Calculated properties

* Co$_{2}$Pd$_{5}$Ni$_{5}$ [C2/m]: optPBE-vdW density of states within about 0.4 eV of the Fermi level 1.336 states/eV per atom, spin polarisation near the Fermi level -59.69 %, largest spin moment on one atom 1.882 μB